LDA gives (F + H)/Si(111) at coverages θ_F = 2/3 and θ_H = 1/3 a ΔE of the grafting reaction of -0.577 eV per site, an ionization potential of 6.00 eV and an electron affinity χ of 5.53 eV.